Compound; Symmetry; Case; Theory; Transition level above valence band (+1/-1) [eV]; Transition level below conduction band (+1/-1) [eV]
Li2Mg2(SO4)3; #60; Mg-on-Li antisite defect; r2SCAN with HSE06 band edges; 5.21; 2.56